Simulation summary

* Cs3MgZn2F9 (space group No. 164): DFT-r2SCAN mean atomic volume 14.9 A^3/atom
* C6H12CaN4O9S2 (space group P-1): r2SCAN+rVV10 elastic constant C24 -5.0 GPa, elastic constant C25 -1.8 GPa, elastic constant C26 -4.5 GPa, elastic constant C34 1.1 GPa, elastic constant C35 -3.9 GPa, elastic constant C36 -1.2 GPa
* La3Zn2Al3 (space group Cmcm): DFT-r2SCAN lanthanum 5d density of states at the Fermi energy per eV per lanthanum atom 0.60, lanthanum 4f density of states at the Fermi energy per eV per lanthanum atom 0.050, zinc 3d density of states at the Fermi energy per eV per zinc atom 0.008, aluminum 3p density of states at the Fermi energy per eV per aluminum atom 0.18
* Tl2Ca4O6(CO3) (space group Imm2): DFT-r2SCAN principal component of the electric field gradient at the thallium site -39.6 ×10²¹ V/m², (V_xx − V_yy)/V_zz at the Tl site 0.12, principal component of the electric field gradient at the carbon site 3.71 ×10²¹ V/m², (V_xx − V_yy)/V_zz at the C site 0.07
* Th3Pt (space group Cmcm): DFT-r2SCAN thorium 6d density of states at the Fermi energy per eV per thorium atom 0.81, thorium 5f density of states at the Fermi energy per eV per thorium atom 0.33, platinum 5d density of states at the Fermi energy per eV per platinum atom 0.14
* rock-salt GaTe: DFT-r2SCAN mean net atomic charge of Ga from Bader analysis 0.52 e, mean net atomic charge of Te from Bader analysis -0.52 e
* Co2Ni5Pd2 (space group No. 12): DFT-r2SCAN DOS at E_F 0.84 per eV per atom
* TlBiTeSe (space group R3m): r2SCAN+rVV10 shifted to the HSE06 gap long-wavelength index of refraction 4.39, ε_∞ 19.3, n(589 nm) 6.31, Δn (long-wavelength limit) 0.019, birefringence (λ = 589 nm) 0.221, photon energy at which the direct absorption coefficient reaches 1 μm⁻¹ 1.12 eV
* ReGa3 (space group No. 136): DFT-r2SCAN DOS at E_F 0.53 per eV per atom
* C14H14F3NO2 (space group P-1): r2SCAN+rVV10 shifted to the HSE06 gap long-wavelength index of refraction 1.66, ε_∞ 2.77, n(589 nm) 1.69, Δn (long-wavelength limit) 0.149, birefringence (λ = 589 nm) 0.165, Abbe value 35
* Rb2PmDySe4 (space group P2/m): r2SCAN+rVV10 electron density-of-states effective mass 1.1 m₀, effective density of states for electrons at T = 300 K 2.8e+19 cm⁻³, CB1–CB2 separation 0.02 eV, m_h 0.72 m₀, density of states effective mass of holes 1.4 m₀, valence-band effective DOS at 300 K 4.2e+19 cm⁻³
* Pd7SnSb2Te2 (space group I4/mmm), 121Sb Mössbauer spectrum: DFT-r2SCAN Sb IS vs. InSb -0.24 mm/s, Mössbauer quadrupole coupling of antimony 8.29 mm/s, principal component of the electric field gradient at the antimony site -18.9 ×10²¹ V/m², (V_xx − V_yy)/V_zz at the Sb site 0.00
* NiPt2Zn (space group No. 65): DFT-r2SCAN elastic constant C44 113 GPa, elastic constant C55 67.9 GPa, elastic constant C66 109 GPa
* TaNb2Rh (space group No. 40): DFT-r2SCAN wavelength at the reflectance minimum 600 nm, reflectivity at the dip 64 %
* Sr3Mg3Sn8 (space group No. 71), Sn-119 Moessbauer spectrometry: DFT-r2SCAN mean isomer shift δ with respect to CaSnO3 or SnO2 2.36 mm/s
* BaCaGa3 (space group Cmcm): DFT-r2SCAN plasma frequency 2.64 eV, rms band velocity at the Fermi level 3.28 ×10⁵ m/s, λ × ρ_0 25.1 ×10⁻¹⁶ Ω m², ω_p,min 1.87 eV, maximum plasma frequency 3.49 eV, product of bulk resistivity and mean free path (ρ_0λ) along the optimal axis 15.1 ×10⁻¹⁶ Ω m²
* Ba5Ga4 (space group No. 12): DFT-r2SCAN barium 5d density of states at the Fermi energy per eV per barium atom 0.57, gallium 4s density of states at the Fermi energy per eV per gallium atom 0.021, gallium 4p density of states at the Fermi energy per eV per gallium atom 0.35
* Ca3Al11 (space group No. 71): DFT-r2SCAN elastic constant C11 99.6 GPa, elastic constant C12 43.4 GPa, elastic constant C13 45.1 GPa, elastic constant C22 108 GPa, elastic constant C23 40.5 GPa, elastic constant C33 95.0 GPa
* Sr3Rh2Ga9 (space group Immm): DFT-r2SCAN elastic constant C11 141 GPa, elastic constant C12 35.8 GPa, elastic constant C13 48.2 GPa, elastic constant C22 51.4 GPa, elastic constant C23 27.0 GPa, elastic constant C33 148 GPa
* Cs6AgAu2I3 (space group No. 12): r2SCAN+rVV10 average atomic basin volume of cesium from Bader analysis 42.2 Å³, average atomic basin volume of silver from Bader analysis 55.8 Å³, average atomic basin volume of gold from Bader analysis 53.2 Å³, average atomic basin volume of iodine from Bader analysis 63.3 Å³
* BaMg2Ga4 (space group Immm): DFT-r2SCAN NN Ga–Ga separation 2.51 Å, shortest Mg–Ga bond length 2.72 Å, shortest Ba–Ga bond length 3.40 Å
* Ba3HfTi2O9 (space group No. 164): DFT-r2SCAN modulus of rigidity (G) 114 GPa, Young's modulus 281 GPa, ν 0.23, ρ 6.90 g/cm3, bulk modulus 177 GPa, elastic anisotropy index Aᵁ 0.02
* 3C-SiC (space group F-43m): r2SCAN shifted to the HSE06 gap long-wavelength index of refraction 2.47, ε_∞ 6.12, n(589 nm) 2.54, photon energy at which the direct absorption coefficient reaches 1 μm⁻¹ 5.72 eV, calculated offset of the absorption onset above the band gap 3.49 eV, photon energy at which the direct absorption coefficient reaches 10 μm⁻¹ 5.82 eV [measured: refractive index = 2.65 (cubic, at 589 nm), electronic permittivity = 6.38 (3C, infrared transmission)]
* LaMg2Pd (space group No. 63): DFT-r2SCAN shortest Mg–Pd bond length 2.81 Å, shortest La–Pd bond length 2.95 Å
* In2TaNb2S6 (space group No. 155): r2SCAN+rVV10 DOS at E_F with SOC 0.26 per eV per atom
* Cs2GeSe3 (space group No. 12): r2SCAN+SOC VB spin splitting 0.00 meV, valence-band spin-splitting coefficient α 0.00 eV Å, CB spin splitting 0.00 meV, spin-splitting coefficient α_CB 0.00 eV Å
* LaMg2Cu2 (space group C2/m): DFT-r2SCAN average atomic basin volume of lanthanum from Bader analysis 25.8 Å³, average atomic basin volume of magnesium from Bader analysis 13.3 Å³, average atomic basin volume of copper from Bader analysis 28.2 Å³
* ScIrCuSn (space group No. 216): DFT-r2SCAN Sn 5s PDOS per atom integrated over occupied states 1.4, occupied Sn 5s band centre relative to E_F -8.64 eV, Sn 5p PDOS per atom integrated over occupied states 3.1, occupied Sn 5p band centre relative to E_F -3.98 eV
* ordered Mg2.5Zn0.5In (space group No. 194): DFT-r2SCAN volume-normalised absorption cross-section of a small spherical particle in water over 400–700 nm 6.6 μm²/μm³, volume-normalised absorption cross-section of a small spherical particle in water over 700–1350 nm 3.3 μm²/μm³
* Sr2Pd5Ge3 (space group No. 72): DFT-r2SCAN DOS at E_F 0.46 per eV per atom
* Ra2CeAg5S6 (space group No. 12): r2SCAN shifted to the HSE06 gap long-wavelength index of refraction 2.36, ε_∞ 5.55, n(589 nm) 2.46, Δn (long-wavelength limit) 0.074, birefringence (λ = 589 nm) 0.079, photon energy at which the direct absorption coefficient reaches 1 μm⁻¹ 3.31 eV
* AgPtAsO6 (space group P-31c): DFT-r2SCAN logarithmic volume derivative of the magnetic moment -5.43, bulk modulus 107 GPa